Within HSE, Mg2AsP7 in P1 (-2% biaxial strain in the (001) plane) is found to have a calculated electronic band gap of 0.97 eV. Within HSE, TlCu3O2 in P2 is found to have an atomic volume of 16.6 A^3/atom.